First-principles data

We ran HSE06 on C on N's site next to Hf on Si's site in beta-Si3N4 (P63/m) (remark: some electrons of C_N–Hf_Si(-2) may be the host's own; shallow levels aren't counted) and found that its lowest stable q is -2 e.